Computed values

* interstitial O in a-InGaZnO4 at a reduced density of 5.53 g/cm³, peroxide dumbbell when relaxed at charge 0, O–In bonds of 2.29/2.29 Å at one end and 2.12/2.22/2.31 Å at the other: HSE06 (relaxed in HSE06) (remark: a learned potential made the glass; not checked against measurements, and a related check on crystals missed; the RPA puts such levels lower in energy; one site in one model) E_CBM - E(0/-2) 1.24 eV